| formula | space group | functional | magnetic moment per atom [Bohr magnetons per atom] |
|---|---|---|---|
| ZrCe₃Rb₃S₈ | R-3m, No. 166 | r2SCAN+rVV10 | 0.1 |
| RhLuBa₂O₆ | Fm-3m, No. 225 | DFT (r2SCAN) | 0.2 |
| IrFePuU | F-43m, No. 216 | DFT (r2SCAN) | 0.8 |
| NiFe₇ | Im-3m, No. 229 | DFT (r2SCAN) | 2.5 |
| TiCrCa₂O₆ | P2₁/c, No. 14 | r2SCAN+U | 0.2 |
| IrBaLi₂Cl₈ | P-1, No. 2 | r2SCAN+rVV10 | 0.0 |
| MnCe₂Na₃Se₆ | C2/m, No. 12 | r2SCAN+rVV10 | 0.0 |
| PuCrSr₂O₆ | P-1, No. 2 | r2SCAN+U | 0.0 |